Computed values

formula  theory  remark  bond dissociation energy at 0 K [eV]
Co(CO)₂(NO)(OH₂)(g) dissociating to Co(CO)₂(OH₂)(g) and NO(g)  CCSD(T)//ωB97X-D3(BJ)  not checked against measurements; some of this molecule's thresholds have a large triples correction; spin-contaminated  2.12